First-principles data

Task: estimate the r²SCAN+U result for Mn₂NbO₃(PO₄) (Cm, monoclinic).
Answer: first-order pressure coefficient of the electronic gap -35.0 meV/GPa, theoretical band gap volume deformation potential 3.76 eV, theoretical volume deformation potential of the minimum direct band gap 3.35 eV, fractional change in magnetic moment per fractional change in volume 0.05 and K 107 GPa

Q: What does r2SCAN meta-GGA give for Li₄TcH₅ (I4/m, tetragonal)?
A: The first-order pressure coefficient of the electronic gap is 6.2 meV/GPa, the theoretical band gap volume deformation potential is -0.31 eV, the theoretical volume deformation potential of the minimum direct band gap is -1.52 eV and the K is 50.9 GPa.